| formula | symmetry | case | method | remark | result |
|---|---|---|---|---|---|
| La2Ir3NiP4 | P-4m2 | +2.4% shear strain between [110] and [001] | PBEsol+DMFT | - | largest lasting moment of a d shell in the paramagnet 0.101 μB; largest instantaneous moment of a d shell 0.994 μB |
| VSn3S7Se | P3m1 | - | TM | - | density of states within about 0.4 eV of the Fermi level 0.307 states/eV per atom; spin polarisation near the Fermi level 74.07 %; largest spin moment on one atom 1.411 μB |
| Ti8Fe6IrPt | I4/mmm | -2% biaxial strain in the (110) plane | DFT-PBEsol | - | theoretical band gap 0.00 eV |
| Fe$_5$CoNi | Cm | -3% biaxial strain in the (100) plane | DFT-r2SCAN | - | density of states within about 0.2 eV of the Fermi level 0.644 states/eV per atom; spin polarisation near the Fermi level -61.49 %; largest spin moment on one atom 2.873 μB; energy relative to the unstrained cell 21.94 meV/atom; mean in-plane stress, positive in tension -9.799 GPa |
| BaRh$_2$Sb$_2$ | I4/mmm | - | PET-MAD-S 1.6 (machine-learned potential) | without LO-TO splitting | top optical phonon 214 cm⁻¹ |
| H$_3$Se$_2$ | P1 | at 1 GPa | r2SCAN+D3(BJ) | doubtful | hole mass (harmonic mean over directions) 1.087 m_e |
| Mn2GaAl | P4/mmm | - | DFT-PBEsol | - | density of states within about 0.2 eV of the Fermi level 0.804 states/eV per atom; mean Fermi velocity 2.471 10⁵ m/s; spin polarisation near the Fermi level -71.13 %; shear modulus (Hill average) 49.07 GPa; Young's modulus (Hill average) 134.2 GPa; elastic constant C11 180.2 GPa |
| Ca$_2$YPt$_2$PdGa$_3$ | Amm2 | at 3 GPa | DFT-r2SCAN | - | volume 19.1 Å³ per atom |